Relaxed structures from a DFT study of perovskite SrHfO3 with 1 Na for Sr and 1 F for O in 8 formula units; lowest arrangement found, stress-free

They can include metastable forms, forms that only their symmetry keeps from distorting, and reference structures, such as a clean host or a free molecule. Many lattices were held, and may come from another functional. Learned potentials proposed many of the starting structures, and made any amorphous part.

A crystal, started in the perovskite structure (1 F, 8 Hf, 1 Na, 23 O and 7 Sr atoms), loosely relaxed in PBEsol with the lattice free:
40
Lattice="8.1476 0.0036 -0.0256 0.0036 8.1259 0.0057 -0.0256 0.0057 8.1324" pbc="T T T"
Sr 8.079 8.12 0.141
Sr 3.928 8.063 0.158
O 5.877 0.006 1.678
O 4.078 2.317 1.703
O 4.077 5.827 1.749
O 1.728 4.07 1.817
Hf 6.128 2.047 2.017
Hf 6.123 6.09 2.026
Hf 2.013 2.049 2.05
Hf 2.016 6.088 2.055
O 2.386 0.008 2.191
O 0.003 1.669 2.298
O 6.312 4.067 2.338
O 0.001 6.437 2.276
Sr 4.155 4.092 3.884
Na 0.045 4.182 3.925
O 5.822 1.735 4.065
O 2.403 2.25 4.077
O 2.396 5.905 4.066
O 5.824 6.408 4.053
Sr 3.957 8.088 4.134
Sr 7.972 8.089 4.107
F 8.128 2.429 5.706
O 1.705 0.033 5.783
O 8.129 5.767 5.806
O 5.672 4.051 5.906
Hf 2.109 2.033 6.1
Hf 5.996 2.022 6.097
Hf 2 6.096 6.08
Hf 6.103 6.09 6.079
O 6.519 0.03 6.27
O 4.056 1.667 6.429
O 2.263 4.055 6.431
O 4.059 6.441 6.371
O 1.665 1.802 8.102
O 6.457 2.323 8.085
Sr 0.093 4.118 8.051
Sr 4.169 4.129 8.078
O 6.364 5.815 8.114
O 1.753 6.366 8.13

A crystal, started in the perovskite structure (1 F, 8 Hf, 1 Na, 23 O and 7 Sr atoms), loosely relaxed in PBEsol with the lattice free:
40
Lattice="8.1233 -0.0106 -0.0255 -0.0106 8.1224 -0.0028 -0.0255 -0.0029 8.1569" pbc="T T T"
O 2.275 1.71 0.017
O 5.843 2.333 0.001
O 5.833 5.69 -0.006
O 2.383 6.468 0.01
Sr 7.943 4.007 0.071
Sr 3.979 3.97 0.155
O 1.807 4.073 1.692
O 8.104 1.701 1.752
O 0.004 6.374 1.762
O 5.743 8.088 1.838
Hf 2.043 6.119 1.935
Hf 6.061 1.989 2.032
Hf 6.059 6.065 2.029
Hf 2.01 2.005 2.06
O 4.038 2.312 2.32
O 6.417 4.028 2.268
O 4.022 5.771 2.393
O 2.177 8.087 2.53
Sr 0.016 0.019 3.958
Sr 4.192 8.103 3.998
O 6.35 1.731 4.077
O 1.711 2.364 4.092
F 1.665 5.712 4.082
O 6.389 6.329 4.072
Sr 3.948 3.993 4.206
Sr 7.929 3.974 4.238
O 4.008 6.242 5.671
O 4.024 1.793 5.763
O 5.883 4.021 5.772
O 1.665 8.08 5.819
Hf 2.008 1.989 6.139
Hf 6.032 1.977 6.138
Hf 6.034 6.063 6.128
Hf 2.041 6.105 6.244
O 8.088 2.251 6.386
O 2.313 4.06 6.37
O -0.005 5.801 6.401
O 6.254 8.08 6.428
Sr 0.032 0.03 8.075
Na 4.15 0.089 8.132

A crystal, started in the perovskite structure (Hf8NaSr7O23F), relaxed in PBEsol with the lattice free:
{"group": "Pm", "cell": {"a": 8.128, "b": 8.14, "c": 8.14, "beta": 90.42}, "sites": [["F", "1b", 0.7085, 0.5, 0.6936], ["Hf", "2c", 0.2495, 0.2522, 0.2518], ["Hf", "2c", 0.2505, 0.2519, 0.7472], ["Hf", "2c", 0.7481, 0.252, 0.2496], ["Hf", "2c", 0.7495, 0.2384, 0.7513], ["Na", "1b", 0.4793, 0.5, 0.4938], ["O", "1a", 0.1981, 0, 0.7286], ["O", "1a", 0.28, 0, 0.2836], ["O", "1a", 0.7045, 0, 0.2191], ["O", "1a", 0.7853, 0, 0.8018], ["O", "1b", 0.2153, 0.5, 0.2112], ["O", "1b", 0.2937, 0.5, 0.7756], ["O", "1b", 0.7999, 0.5, 0.277], ["O", "2c", 0.2081, 0.2752, 0.4993], ["O", "2c", 0.2753, 0.2167, 0.9993], ["O", "2c", 0.4986, 0.288, 0.2772], ["O", "2c", 0.4997, 0.2014, 0.7248], ["O", "2c", 0.7176, 0.2973, 0.996], ["O", "2c", 0.7784, 0.2101, 0.5014], ["O", "2c", 0.9944, 0.2987, 0.776], ["O", "2c", 0.9977, 0.2099, 0.2175], ["Sr", "1a", 0.0141, 0, 0.4784], ["Sr", "1a", 0.0263, 0, 0.9968], ["Sr", "1a", 0.4978, 0, 0.9899], ["Sr", "1a", 0.5134, 0, 0.4842], ["Sr", "1b", 0.4826, 0.5, 0.022], ["Sr", "1b", 0.9837, 0.5, 0.0113], ["Sr", "1b", 0.9962, 0.5, 0.5131]]}

A crystal, started in the perovskite structure (Hf8NaSr7O23F), relaxed in r2SCAN+rVV10 with the lattice free:
{"group": "Pm", "cell": {"a": 8.126, "b": 8.146, "c": 8.148, "beta": 90.3}, "sites": [["F", "1b", 0.2931, 0.5, 0.3049], ["Hf", "2c", 0.2507, 0.2389, 0.2492], ["Hf", "2c", 0.2523, 0.2522, 0.75], ["Hf", "2c", 0.7495, 0.2521, 0.2529], ["Hf", "2c", 0.7503, 0.2523, 0.7481], ["Na", "1b", 0.5195, 0.5, 0.5052], ["O", "1a", 0.2144, 0, 0.2015], ["O", "1a", 0.2941, 0, 0.7806], ["O", "1a", 0.7195, 0, 0.7215], ["O", "1a", 0.7999, 0, 0.2688], ["O", "1b", 0.2018, 0.5, 0.724], ["O", "1b", 0.7062, 0.5, 0.2285], ["O", "1b", 0.7859, 0.5, 0.784], ["O", "2c", 0.0023, 0.2114, 0.7814], ["O", "2c", 0.0056, 0.2983, 0.225], ["O", "2c", 0.2217, 0.2119, 0.4987], ["O", "2c", 0.2819, 0.2954, 0.0041], ["O", "2c", 0.5002, 0.2025, 0.2746], ["O", "2c", 0.5015, 0.288, 0.7218], ["O", "2c", 0.7249, 0.2213, 0.0007], ["O", "2c", 0.7905, 0.2715, 0.5007], ["Sr", "1a", 0.4891, 0, 0.515], ["Sr", "1a", 0.503, 0, 0.0092], ["Sr", "1a", 0.9763, 0, 0.0021], ["Sr", "1a", 0.9869, 0, 0.5197], ["Sr", "1b", 0.0027, 0.5, 0.4893], ["Sr", "1b", 0.0146, 0.5, 0.9886], ["Sr", "1b", 0.5171, 0.5, 0.98]]}

A crystal, started in the perovskite structure (Hf8NaSr7O23F), relaxed in LDA with the lattice free:
{"group": "Pm", "cell": {"a": 8.055, "b": 8.067, "c": 8.07, "beta": 90.47}, "sites": [["F", "1b", 0.2917, 0.5, 0.3092], ["Hf", "2c", 0.2504, 0.2389, 0.2486], ["Hf", "2c", 0.2521, 0.2521, 0.7503], ["Hf", "2c", 0.7492, 0.252, 0.2533], ["Hf", "2c", 0.7505, 0.2523, 0.748], ["Na", "1b", 0.5199, 0.5, 0.505], ["O", "1a", 0.2144, 0, 0.1961], ["O", "1a", 0.298, 0, 0.7811], ["O", "1a", 0.7189, 0, 0.7157], ["O", "1a", 0.8032, 0, 0.2718], ["O", "1b", 0.198, 0.5, 0.7225], ["O", "1b", 0.7027, 0.5, 0.2262], ["O", "1b", 0.7858, 0.5, 0.7905], ["O", "2c", 0.0025, 0.2087, 0.7849], ["O", "2c", 0.0053, 0.3003, 0.2218], ["O", "2c", 0.2194, 0.2094, 0.4986], ["O", "2c", 0.2849, 0.2989, 0.0038], ["O", "2c", 0.5002, 0.1995, 0.2772], ["O", "2c", 0.5015, 0.2905, 0.719], ["O", "2c", 0.7224, 0.2163, 0.0008], ["O", "2c", 0.7958, 0.2752, 0.5009], ["Sr", "1a", 0.485, 0, 0.5168], ["Sr", "1a", 0.5011, 0, 0.0124], ["Sr", "1a", 0.972, 0, 0.0045], ["Sr", "1a", 0.985, 0, 0.523], ["Sr", "1b", 0.0057, 0.5, 0.4849], ["Sr", "1b", 0.0182, 0.5, 0.9871], ["Sr", "1b", 0.5191, 0.5, 0.9767]]}
